Q: What does OFR2 give for orthorhombic TaMo₂ in Cmcm, No. 63?
A: The atomic volume is 16.1 Å3/atom.

Q: What does GGA-PBEsol give for CuHg2InTe4 in Cm (+3.6% biaxial strain in the (010) plane)?
A: The atomic volume is 33.2 Å3/atom.